Calculated properties

CaFeSnP3O12 in #161 by r2SCAN+U → principal EFG component Vzz at the Ca site -5.00 ×10²¹ V/m², asymmetry parameter η of the Ca EFG tensor 0.00, magnitude of the Ca quadrupole coupling constant 4.93 MHz, highest-frequency Ca NQR line 1.06 MHz, principal EFG component Vzz at the Fe site 0.58 ×10²¹ V/m², asymmetry parameter η of the Fe EFG tensor 0.00
K6TeO6 in #148 by r2SCAN → principal EFG component Vzz at the K site -5.71 ×10²¹ V/m², asymmetry parameter η of the K EFG tensor 0.70, magnitude of the K quadrupole coupling constant 8.33 MHz, highest-frequency K NQR line 4.49 MHz, principal EFG component Vzz at the Te site 0.21 ×10²¹ V/m², asymmetry parameter η of the Te EFG tensor 0.00
InRhMg in #131 by r2SCAN → principal EFG component Vzz at the Mg site 3.37 ×10²¹ V/m², asymmetry parameter η of the Mg EFG tensor 0.63, magnitude of the Mg quadrupole coupling constant 16.2 MHz, highest-frequency Mg NQR line 4.56 MHz, principal EFG component Vzz at the Rh site -7.94 ×10²¹ V/m², asymmetry parameter η of the Rh EFG tensor 0.00
Ti2RhNa3S6 in #12 by r2SCAN → principal EFG component Vzz at the Rh site 1.59 ×10²¹ V/m², asymmetry parameter η of the Rh EFG tensor 0.54, principal EFG component Vzz at the Ti site -2.61 ×10²¹ V/m², asymmetry parameter η of the Ti EFG tensor 0.29, magnitude of the Ti quadrupole coupling constant 15.6 MHz, highest-frequency Ti NQR line 3.31 MHz